Computed values

With PBEsol+DMFT, we obtain for NiLiZn$_5$ [P4/mmm] a largest long-lived d-shell local moment in the paramagnetic state of 0.042 Bohr magnetons, a largest instantaneous d-electron local moment of 0.861 Bohr magnetons and a quasiparticle mass renormalization of 1.064.
Calculations on LaFeCoP$_2$ [I-4m2] with PBEsol+DMFT yield a largest long-lived d-shell local moment in the paramagnetic state of 0.207 Bohr magnetons, a largest instantaneous d-electron local moment of 1.689 Bohr magnetons and a quasiparticle mass renormalization of 1.248.
With PBEsol+DMFT, we obtain for alpha-titanium [P6$_3$/mmc] (-2.4% equibiaxial strain in (10-10)) a largest long-lived d-shell local moment in the paramagnetic state of 0.144 Bohr magnetons, a largest instantaneous d-electron local moment of 1.678 Bohr magnetons and a quasiparticle mass renormalization of 1.212.
Calculations on nickel monosilicide [P4/nmm] with PBEsol+DMFT yield a largest long-lived d-shell local moment in the paramagnetic state of 0.009 Bohr magnetons, a largest instantaneous d-electron local moment of 0.967 Bohr magnetons and a quasiparticle mass renormalization of 1.107.
Calculations on NbH [Cccm] with PBEsol+DMFT yield a largest long-lived d-shell local moment in the paramagnetic state of 0.000 Bohr magnetons, a largest instantaneous d-electron local moment of 1.700 Bohr magnetons and a quasiparticle mass renormalization of 1.096.
With PBEsol+DMFT, we obtain for TiSnS2Se2 [P-3m1] (at 6 GPa) a largest long-lived d-shell local moment in the paramagnetic state of 0.030 Bohr magnetons, a largest instantaneous d-electron local moment of 1.473 Bohr magnetons and a quasiparticle mass renormalization of 1.076.
With PBEsol+DMFT, we obtain for TaNiSi4 [R-3m] a largest long-lived d-shell local moment in the paramagnetic state of 0.015 Bohr magnetons, a largest instantaneous d-electron local moment of 0.965 Bohr magnetons and a quasiparticle mass renormalization of 1.012.
With PBEsol+DMFT, we obtain for TiAuIn [P6$_3$/mmc] a largest long-lived d-shell local moment in the paramagnetic state of 0.567 Bohr magnetons, a largest instantaneous d-electron local moment of 1.770 Bohr magnetons and a quasiparticle mass renormalization of 1.476.
Calculations on HfTi$_2$S$_4$Se$_2$ [P-3m1] with PBEsol+DMFT yield a largest long-lived d-shell local moment in the paramagnetic state of 0.077 Bohr magnetons and a largest instantaneous d-electron local moment of 1.448 Bohr magnetons.
Calculations on Ba$_2$CuO$_3$ [Immm] (-1.5% equibiaxial strain in (001)) with PBEsol+DMFT yield a largest long-lived d-shell local moment in the paramagnetic state of 0.056 Bohr magnetons, a largest instantaneous d-electron local moment of 0.696 Bohr magnetons and a quasiparticle mass renormalization of 1.225.
With PBEsol+DMFT, we obtain for Sc3RuCu2 [P4/mmm] a largest long-lived d-shell local moment in the paramagnetic state of 0.000 Bohr magnetons, a largest instantaneous d-electron local moment of 1.427 Bohr magnetons and a quasiparticle mass renormalization of 1.012.
With PBEsol+DMFT, we obtain for Mg$_2$Sc$_2$Ni [Fmmm] a largest long-lived d-shell local moment in the paramagnetic state of 0.062 Bohr magnetons, a largest instantaneous d-electron local moment of 1.018 Bohr magnetons and a quasiparticle mass renormalization of 1.070.
Calculations on 2-manganese tetraphosphide with PBEsol+DMFT yield a largest long-lived d-shell local moment in the paramagnetic state of 0.074 Bohr magnetons and a largest instantaneous d-electron local moment of 1.676 Bohr magnetons.
Calculations on half-Heusler TiPtGe [F-43m] with PBEsol+DMFT yield a largest long-lived d-shell local moment in the paramagnetic state of 0.041 Bohr magnetons and a largest instantaneous d-electron local moment of 1.574 Bohr magnetons.
With PBEsol+DMFT, we obtain for AlB2-type TiB2 [P6/mmm] a largest long-lived d-shell local moment in the paramagnetic state of 0.033 Bohr magnetons, a largest instantaneous d-electron local moment of 1.552 Bohr magnetons and a quasiparticle mass renormalization of 1.084.
Calculations on ScMnPt$_2$ [I4/mmm] (keeping the TiMnPt$_2$ lattice) with PBEsol+DMFT yield a largest long-lived d-shell local moment in the paramagnetic state of 3.718 Bohr magnetons and a largest instantaneous d-electron local moment of 3.838 Bohr magnetons.
With PBEsol+DMFT, we obtain for YRh$_2$Sn [I4/mmm] ([110], [001] shear strain component = +4.5%) a largest long-lived d-shell local moment in the paramagnetic state of 0.048 Bohr magnetons, a largest instantaneous d-electron local moment of 1.171 Bohr magnetons and a quasiparticle mass renormalization of 1.083.
With PBEsol+DMFT, we obtain for CaRhCoP2 [I-4m2] a largest long-lived d-shell local moment in the paramagnetic state of 0.454 Bohr magnetons, a largest instantaneous d-electron local moment of 1.428 Bohr magnetons and a quasiparticle mass renormalization of 1.598.
With PBEsol+DMFT, we obtain for NbWS$_3$Se [P3m1] a largest long-lived d-shell local moment in the paramagnetic state of 0.232 Bohr magnetons, a largest instantaneous d-electron local moment of 1.699 Bohr magnetons and a quasiparticle mass renormalization of 1.137.
Calculations on TaTiGeSi3 [C2] with PBEsol+DMFT yield a largest long-lived d-shell local moment in the paramagnetic state of 0.064 Bohr magnetons, a largest instantaneous d-electron local moment of 1.625 Bohr magnetons and a quasiparticle mass renormalization of 1.050.
Calculations on HfFe$_2$Sn [Fm-3m] with PBEsol+DMFT yield a largest long-lived d-shell local moment in the paramagnetic state of 0.179 Bohr magnetons, a largest instantaneous d-electron local moment of 1.679 Bohr magnetons and a quasiparticle mass renormalization of 1.549.
Calculations on La2Cr2O3Te2 [I4/mmm] with PBEsol+DMFT (remark: not the ground state) yield a largest long-lived d-shell local moment in the paramagnetic state of 3.841 Bohr magnetons and a largest instantaneous d-electron local moment of 3.926 Bohr magnetons.
With PBEsol+DMFT, we obtain for TaOsFeZn [Imm2] a largest long-lived d-shell local moment in the paramagnetic state of 0.696 Bohr magnetons, a largest instantaneous d-electron local moment of 1.846 Bohr magnetons and a quasiparticle mass renormalization of 1.535.
With PBEsol+DMFT, we obtain for HfTaNb$_2$C$_2$ [P3m1] (keeping the TiTaNb$_2$C$_2$ lattice) a largest long-lived d-shell local moment in the paramagnetic state of 0.085 Bohr magnetons, a largest instantaneous d-electron local moment of 1.680 Bohr magnetons and a quasiparticle mass renormalization of 1.028.
Calculations on Nb$_2$PtAl$_3$ [Cmmm] (-1% equibiaxial strain in (001)) with PBEsol+DMFT yield a largest long-lived d-shell local moment in the paramagnetic state of 0.058 Bohr magnetons, a largest instantaneous d-electron local moment of 1.725 Bohr magnetons and a quasiparticle mass renormalization of 1.086.
Calculations on 2H-copper aluminum oxide [P6$_3$/mmc] with PBEsol+DMFT yield a largest long-lived d-shell local moment in the paramagnetic state of 0.005 Bohr magnetons and a largest instantaneous d-electron local moment of 0.364 Bohr magnetons.
Calculations on BaSr$_2$NiO$_4$ [C2/c] (external pressure of 5 GPa) with PBEsol+DMFT yield a largest long-lived d-shell local moment in the paramagnetic state of 1.864 Bohr magnetons and a largest instantaneous d-electron local moment of 1.910 Bohr magnetons.
Calculations on hexagonal CoNiP [P-62m] with PBEsol+DMFT yield a largest long-lived d-shell local moment in the paramagnetic state of 0.206 Bohr magnetons, a largest instantaneous d-electron local moment of 1.389 Bohr magnetons and a quasiparticle mass renormalization of 1.412.
With PBEsol+DMFT, we obtain for Cu$_4$MnSe$_4$ [I-42m] a largest long-lived d-shell local moment in the paramagnetic state of 3.779 Bohr magnetons and a largest instantaneous d-electron local moment of 3.915 Bohr magnetons.
Calculations on TiNb$_2$Sb [P4$_2$/mmc] with PBEsol+DMFT yield a largest long-lived d-shell local moment in the paramagnetic state of 0.274 Bohr magnetons, a largest instantaneous d-electron local moment of 1.745 Bohr magnetons and a quasiparticle mass renormalization of 1.174.
Calculations on TiAs$_2$O$_6$Cl$_2$ [P-3] with PBEsol+DMFT yield a largest long-lived d-shell local moment in the paramagnetic state of 0.045 Bohr magnetons and a largest instantaneous d-electron local moment of 1.156 Bohr magnetons.
Calculations on ZrTi2S2Se4 [C2/m] with PBEsol+DMFT yield a largest long-lived d-shell local moment in the paramagnetic state of 0.062 Bohr magnetons, a largest instantaneous d-electron local moment of 1.449 Bohr magnetons and a quasiparticle mass renormalization of 1.055.